First-principles data

At the HSE06 ΔSCF on r2SCAN+rVV10 geometries level, a Cl atom (bonded to Si; accepting an H bond from O) of intact adsorbed SiMeCl3 on amorphous HfO2 with 6.7 OH per nm² (coverage 0.84 per nm²) (remark: not checked against measurements; one small patch, and a learned potential made the glass; at best metastable, as a reacted form is lower; a bond of the surface opens) shows a core-level Cl 2p3/2 binding-energy shift (relative to Cl bonded to Si in gaseous SiMeCl3) of -1.92 eV.